B3LYP-D4/C-PCM with no outer waters run on [NiF₃(H₂O)₃]⁰(aq), octahedrally coordinated, doublet spin state finished: O–H bond length for the most positively charged H = 0.975 Å, zero-point vibrational energy (ZPVE) = 213.1 kJ/mol, nickel coordination number (CN) = 6
B3LYP-D4/C-PCM with no outer waters run on [MoF₅(OH)]²⁻(aq), triplet state, octahedral geometry finished: O–H bond length for the most positively charged H = 0.972 Å, zero-point vibrational energy (ZPVE) = 56.8 kJ/mol, molybdenum coordination number (CN) = 6
B3LYP-D4/C-PCM with no outer waters run on aqueous [Ag(NH2OH)(OH)], linear, singlet, ligand bound by 1 amine N, protonated at O on N; ligand, in any protonation state: hydroxylamine finished: O–H bond length for the most positively charged H = 0.971 Å, zero-point vibrational energy (ZPVE) = 141.5 kJ/mol, silver coordination number (CN) = 2
B3LYP-D4/C-PCM with no outer waters run on [VO₂(C₄H₄O₆)(H₂O)]⁻ in aqueous solution, distorted trigonal bipyramidal, singlet, ligand bound by 1 alcohol O and 1 carboxyl O, protonated at alcohol O and carboxyl O; ligand, in any protonation state: L-tartrate finished: O–H bond length for the most positively charged H = 0.972 Å, zero-point vibrational energy (ZPVE) = 325.4 kJ/mol, vanadium coordination number (CN) = 5
B3LYP-D4/C-PCM with no outer waters run on [Cu(C₃H₃NS)(H₂O)₃]+ (solvent: water), distorted tetrahedral, singlet, ligand bound by 1 ring N; ligand, in any protonation state: thiazole finished: O–H bond length for the most positively charged H = 0.970 Å, zero-point vibrational energy (ZPVE) = 334.9 kJ/mol, copper coordination number (CN) = 4
B3LYP-D4/C-PCM with no outer waters run on [HfF(H₂O)₇]³⁺ dissolved in water, triangular dodecahedral, 2S+1 = 1 finished: O–H bond length for the most positively charged H = 0.973 Å, zero-point vibrational energy (ZPVE) = 468.1 kJ/mol, hafnium coordination number (CN) = 8
B3LYP-D4/C-PCM with no outer waters run on [Ga(NH₃)₂(OH)(H₂O)₃]2+ in water, six-coordinate octahedral, total spin 0 finished: O–H bond length for the most positively charged H = 0.973 Å, zero-point vibrational energy (ZPVE) = 433.6 kJ/mol, gallium coordination number (CN) = 6
B3LYP-D4/C-PCM with no outer waters run on [Cu(C₇H₅O₂)(H₂O)₅]+ (solvent: water), octahedral, doublet, ligand bound by 1 carboxyl O; ligand, in any protonation state: benzoate finished: O–H bond length for the most positively charged H = 0.972 Å, zero-point vibrational energy (ZPVE) = 594.3 kJ/mol, copper coordination number (CN) = 6
B3LYP-D4/C-PCM with no outer waters run on [Pt(C₂H₇NO)(H₂O)₂]2+ in water, square planar, singlet, ligand bound by 1 alcohol OH and 1 amine N, protonated at coordinated alcohol O; ligand, in any protonation state: ethanolamine finished: O–H bond length for the most positively charged H = 0.976 Å, zero-point vibrational energy (ZPVE) = 407.2 kJ/mol, platinum coordination number (CN) = 4
B3LYP-D4/C-PCM with no outer waters run on [Zn(C₂H₄NO₂)(H₂O)₄]+ (solvent: water), octahedral, singlet, ligand bound by 1 amine N and 1 carboxyl O; ligand, in any protonation state: glycinate finished: O–H bond length for the most positively charged H = 0.971 Å, zero-point vibrational energy (ZPVE) = 438.4 kJ/mol, zinc coordination number (CN) = 6
B3LYP-D4/C-PCM with no outer waters run on [SnCl₂(OH)₃(H₂O)]⁻ in aqueous solution, six-coordinate octahedral, total spin 0 finished: O–H bond length for the most positively charged H = 0.972 Å, zero-point vibrational energy (ZPVE) = 171.2 kJ/mol, tin coordination number (CN) = 6
B3LYP-D4/C-PCM with no outer waters run on [ZrCl₃(OH)(H₂O)₂]⁰(aq), geometry: distorted octahedral, multiplicity: 1 finished: O–H bond length for the most positively charged H = 0.972 Å, zero-point vibrational energy (ZPVE) = 166.8 kJ/mol, zirconium coordination number (CN) = 6